Computed values

formula; system; functional; remark; result
low-density a-InGaZnO4 model with ρ = 5.53 g·cm⁻³; hydroxyl's O at an O vacancy holding two H (charge +2); LAK ΔSCF on r²SCAN geometries; "a learned potential made the glass; some sites include a lasting rearrangement of the glass"; dispersion (1 s.d.) of oxygen 1s core-level shifts among 8 sites 0.39 eV
amorphous mixed oxide of indium, gallium and zinc in the atomic proportions 4:1:1; hydroxyl's O at an O vacancy holding two H (charge +2); HSE06 ΔSCF on r²SCAN geometries; "a learned potential made the glass; some sites include a lasting rearrangement of the glass"; dispersion (1 s.d.) of oxygen 1s core-level shifts among 4 sites 0.25 eV
amorphous mixed oxide of indium, gallium and zinc in the atomic proportions 2:1:3; "O atom (of those within 4 Å) whose 1s level changes most at an O vacancy holding one H (charge -1; with two electrons trapped on metals)"; r²SCAN ΔSCF; "not checked against measurements; a learned potential made the glass; some sites may ionize in a larger cell; some sites include a lasting rearrangement of the glass; most sites are probably less stable than at charge +1"; dispersion (1 s.d.) of oxygen 1s core-level shifts among 6 sites 0.47 eV
In-Ga-O in the amorphous phase (In:Ga at. ratio 1:5); O atom (of those within 4 Å) whose 1s level changes most at an O vacancy (charge +2); r²SCAN ΔSCF; "not checked against measurements; a learned potential made the glass; some sites aren't minima in HSE06; some sites include a lasting rearrangement of the glass"; dispersion (1 s.d.) of oxygen 1s core-level shifts among 8 sites 0.70 eV
Ga-Zn-O in the amorphous phase (Ga:Zn at. ratio 5:1); hydroxyl's O at interstitial H (charge +1); HSE06 ΔSCF on r²SCAN geometries; "a learned potential made the glass; some sites include a lasting rearrangement of the glass"; dispersion (1 s.d.) of oxygen 1s core-level shifts among 8 sites 0.32 eV
amorphous mixed oxide of indium, gallium and zinc in the atomic proportions 3:2:1; "hydroxyl's O at interstitial H (charge -1; with two electrons trapped on metals)"; HSE06 ΔSCF on r²SCAN geometries; "a learned potential made the glass; some sites may ionize in a larger cell; some sites include a lasting rearrangement of the glass; most sites are probably less stable than at charge +1"; dispersion (1 s.d.) of oxygen 1s core-level shifts among 8 sites 0.33 eV
amorphous In-Ga oxide (In:Ga = 1:2); O atom (of those within 4 Å) whose 1s level changes most at interstitial H (charge -1); r²SCAN ΔSCF; "not checked against measurements; a learned potential made the glass; some sites include a lasting rearrangement of the glass; most sites probably have a lower form"; dispersion (1 s.d.) of oxygen 1s core-level shifts among 8 sites 0.55 eV
In-Zn-O in the amorphous phase (In:Zn at. ratio 1:2); O atom (of those within 4 Å) whose 1s level changes most at interstitial H (charge -1); r²SCAN ΔSCF; "not checked against measurements; a learned potential made the glass; some sites may ionize in a larger cell; some sites aren't minima in HSE06; some sites include a lasting rearrangement of the glass; most sites probably have a lower form"; dispersion (1 s.d.) of oxygen 1s core-level shifts among 8 sites 0.29 eV
amorphous mixed oxide of indium, gallium and zinc in the atomic proportions 1:2:1; O atom (of those within 4 Å) whose 1s level changes most at an O vacancy holding one H (charge +1); r²SCAN ΔSCF; "not checked against measurements; a learned potential made the glass; some sites include a lasting rearrangement of the glass"; dispersion (1 s.d.) of oxygen 1s core-level shifts among 12 sites 0.34 eV
amorphous In-Ga-Zn oxide (In:Ga:Zn = 5:1:3); hydroxyl's O at an O vacancy holding two H (charge +2); LAK ΔSCF on r²SCAN geometries; "a learned potential made the glass; some sites include a lasting rearrangement of the glass"; dispersion (1 s.d.) of oxygen 1s core-level shifts among 4 sites 0.32 eV